fluorinated m-HfO₂(1̄11) at a coverage of 18.3 F atoms nm⁻², C atom (bonded to 3 H and O) of intact adsorbed SiMe3(OMe), coverage 0.76 × 10¹⁴ cm⁻² / PBEsol ΔSCF on r²SCAN+rVV10 geometries (remark: its lab check passed, but had no case like this; the surface is metastable, as it has a lower form; a bond of the surface opens) / C 1s core ionization energy (relative to the vacuum level of the surface with no adsorbate, calibrated using one experimental peak): 293.29 eV